compound & system & method & strongest attractive force pulling the oxygen atom back towards the surface [eV/Å] & outward z-displacement of O at max. force [Å] & ejection angle from the surface normal as the O clears the surface [degrees] & tangential kinetic energy of the oxygen atom as it breaks free of the surface [eV] & slab kinetic energy at the moment of O escape [eV] & greatest atomic displacement in the substrate at the instant the recoiling O escapes [Å] \\
\hline
initially bare TiN(100), then modified (N replaced by 2 O: 5.6 per nm²) & recoil ejection of O from the surface, single trajectory, O bonded to 2 Ti atoms of the slab and 0.02 Å lower than the highest atom, given 11.93 eV of kinetic energy along the outward normal, 0.71 nm² supercell, T = 0 K & r2SCAN molecular dynamics & 4.31 & 0.98 & 41 & 1.13 & 1.16 & 0.57 \\